[DFT (r2SCAN)] tetragonal Mg4Au3 in I4/mmm: near-Fermi-level density of states (DOS, window half-width ≈ 0.2 eV) = 0.267 states/eV per atom
[PET-OMat-S (machine-learned potential)] Sc3Pt in Cmcm: E_form = -0.68 eV per atom